Computed values

Calculations on a surface Si atom (bonded to Cl and 3 Si, and to C of the adsorbate; 1.8 Å below the adsorbate-free surface's top heavy atom) beside intact adsorbed CH2 on Si(100)-(2×1), with one Cl on each dimer atom (coverage 0.85 per nm²) with r²SCAN+rVV10 (remark: at best metastable, as a reacted form is lower) yield a bond length Si-Cl of 2.23 Å, a shortest bond length Si-Si of 2.35 Å, a longest bond length Si-Si of 2.50 Å and a bond length Si-C (to the adsorbate) of 1.94 Å.